As49 La4 Rh3 Ru12 (space group R-3) / r2SCAN / enthalpy of formation: -0.55 eV atom⁻¹
Al3 As3 Mg1 Te1 (space group Pmc21) / r2SCAN / bulk elastic modulus: 62 GPa
Hf1 Mg1 N2 (space group Fd-3m), spin-paired calculation / HSE06 / calculated smallest direct band-gap energy Eg,dir: 1.90 eV / mass density: 8.53 g/cm³
aluminum antimonate (space group P-421m) / r2SCAN / enthalpy of formation: -2.31 eV atom⁻¹